First-principles data

formula & space group & functional & average interband contribution to Im(ε) in the 800–2500 nm range \\
\hline
Y2Ru5Ga9 & I4/mmm & r²SCAN & 19 \\
Ba2IrPdN & P4/mmm & r2SCAN+rVV10 & 11 \\
Ca$_{3}$Cu$_{4}$Sb$_{4}$ & #164 & r²SCAN & 8.9 \\
Mg$_{2}$Au$_{4}$ZnIn & #166 & r²SCAN & 35 \\
Sc8P4S3 & C2/m & r²SCAN & 18 \\
D019 Co$_{3}$Pt & - & r²SCAN & 38 \\
Pt$_{2}$AlSn$_{4}$ & #166 & r²SCAN & 44 \\
Ca$_{3}$YZr$_{2}$N$_{6}$ & #12 & r²SCAN & 5.5 \\
La$_{2}$Ga$_{2}$Si & #12 & r²SCAN & 27 \\
Mg3ZnGa3 & C2/m & r²SCAN & 42 \\
La$_{2}$Ni$_{3}$AuAs$_{4}$ & #115 & r²SCAN & 29 \\
Rh$_{7}$In$_{3}$ & #12 & r²SCAN & 65 \\